With ωB97M-V/C-PCM//B3LYP-D4, we obtain for oxidation by aqueous ClO⁻ of the Si–H bond in silicon modeled as a Si(SiH₃)F₂–H cluster (extra explicit H2O: 3, etchant: 1 mol/L, reaction type: multistep oxidation) (remark: this method missed its lab check; the change with temperature is unreliable; only the oxidant's O transfer was searched, and its Cl transfer may be much faster) a log10 of the Eyring rate constant per bond (s⁻¹) at 80 °C and 1 M etchant of 4.5.

Calculations on Pt_Ti in a-TiSi (avg. over sites) with r2SCAN (remark: a learned potential made the glass) yield a net Bader charge of Pt of -1.50 e, a Bader volume of Pt of 22.2 Å³, a magnetic moment on Pt of 0 μ_B and a distance from Pt to its nearest neighbor of 2.44 Å.

Calculations on an isolated [0001] wire in vacuum, 1 nm in diameter, of TaSi₂ (P6₂22, no. 180) (36 atoms per unit cell, composition Ta₁₂Si₂₄) with r2SCAN (remark: this method missed its lab check on elements' work functions; partly reconstructed from the ideal cut) yield a Φ of 4.53 eV.

Calculations on a C atom (bonded to 3 H and N; one of 2 alike) of intact adsorbed (3-dimethylaminopropyl)dimethylindium on amorphous InGaZnO4 with 6.9 OH per nm² (coverage 0.86 per nm²) with HSE06 ΔSCF on r²SCAN+rVV10 geometries (remark: not checked against measurements; one small patch, and a learned potential made the glass; the surface is metastable, as it has a lower form; partly dissociated, with a bond stretched by over 18%; a bond of the surface opens) yield a core-level C 1s binding-energy shift (relative to C bonded to 3 H and N in gaseous InMe2(dmp)) of -1.17 eV.